Computed values

Task: estimate the PET-OMat-S (machine-learned potential) result for FeGe3Ni4 (space group P4/mmm, no. 123).
Answer: V/N 12.6 Å³/atom

Q: What does PBEsol give for BiInO2 (space group P63/mmc, no. 194) (remark: without LO-TO splitting)?
A: The maximum zone-center phonon frequency (no LO-TO splitting) is 508 cm^-1.

Task: estimate the r2SCAN result for MgSr2Te3 (space group P-3m1, no. 164).
Answer: m_e* 0.38 m₀

Task: estimate the r2SCAN result for ordered Ga0.5Al0.5N (space group R-3m, no. 166) (at 8 GPa).
Answer: a-axis lattice constant 2.894 Å, length of lattice vector c 14.18 Å, crystal density 6.040 g cm⁻³, avg. NN distance r_NN 2.032 Å, shortest Al nearest-neighbour distance 2.017 Å and d_max from Al to its first coordination shell 2.017 Å